Computed values

crystal & case & theory & remark & result \\
\hline
bare molybdenum(110) & reaction HfCl4 → HfCl3* + Cl* at a full inhibitor layer of (dimethylamino)trimethylsilane (bound by SiMe3(NMe2) → SiC5H14N* + ½ H2; 2.0 per nm²), slab cell with a surface area of 1.54 nm² & optB88-vdW//r²SCAN+rVV10 & not checked against measurements; other bonds change too; the inhibitors move aside, over an unknown barrier; the top may be a constrained point on the way into the layer & transition-state energy (relative to the separated reactants) -0.29 eV; shift of the transition-state energy by the inhibitor (inhibited less uninhibited surface, each at its best site) 2.47 eV \\
a-Si3N4 with 4.3 NH2/nm² and 4.3 NH/nm² & reaction Ru(dmbd)(CO)3 → RuC9H10O3(NH2)* (in which the surface's Si-N bond parts, with what it took from the surface in brackets; Ru(dmbd)(CO)3 = tricarbonyl(2,3-dimethylbutadiene)ruthenium) at a full inhibitor layer of butanal (bound by butanal → C4H8O*; 0.9 per nm²), slab cell with a surface area of 1.16 nm² & ωB97M-V//r²SCAN+rVV10 & not checked against measurements; its edge-sharing tetrahedra may be unusually reactive; one patch of a glass that a learned potential made; the slab has a lower form & transition-state energy (relative to the separated reactants) 0.82 eV; activation barrier (from the adsorbed state) 1.68 eV; shift of the transition-state energy by the inhibitor (inhibited less uninhibited surface, each at its best site) -0.25 eV; reaction energy (from the separated reactants to the adsorbed products) 0.30 eV \\
clean (100)-oriented TiN surface & reaction [C2F3O2]* + Ru(tmm)(CO)3 → [C2F3O2]Ru(tmm)(CO)2* + CO (Ru(tmm)(CO)3 = tricarbonyl(trimethylenemethane)ruthenium) at a full inhibitor layer of CF3COOH (bound by CF3COOH → C2O2F3* + ½ H2; 5.6 per nm²), slab cell with a surface area of 1.78 nm² & r²SCAN+rVV10 & not checked against measurements; from a constrained structure, not a true saddle & transition-state energy (relative to the separated reactants) 7.44 eV \\
bare tungsten(110) & reaction [C2H5S]* + Hf(NMe2)4 → NMe2* + [C2H5S]Hf(NMe2)3 (Hf(NMe2)4 = tetrakis(dimethylamido)hafnium) at a full inhibitor layer of diethyl sulfide (bound by Et2S → C2H5S* + C2H5*; 2.7 per nm²), slab cell with a surface area of 1.48 nm² & rev-vdW-DF2//r²SCAN+rVV10 & not checked against measurements; from a constrained structure, not a true saddle; the constraint may raise the top & transition-state energy (relative to the separated reactants) 1.62 eV; activation barrier (from the adsorbed state) 2.26 eV \\